Simulation summary

| Compound | Symmetry | System | Theory | Mean density of states in a window of roughly ±0.4 eV centred on E_F [states/eV per atom] |
|---|---|---|---|---|
| ZrTiNb2N4 | P3m1 | O substituting for N (next to 3 Nb and 3 Ti), 1 in 16 | r2SCAN | 0.284 |